Computed values

crystal  method  remark  conduction offset (film less substrate) [eV]  experimental value
F-43m GaAs (110)/Fd-3m Si (110) heterojunction  r2SCAN+rVV10  this method missed its lab check  0.26  the interface of Si with GaAs: conduction band offset 0.19 eV (GaAs's edge is the higher, (110) face, amorphous Si on GaAs(110), photoemission)
I-42d CuInS2 (110)/F-43m BeTe (110) heterojunction  r2SCAN+rVV10 with dielectric-dependent hybrid r2SCAN band edges  this method missed its lab check  -1.75  -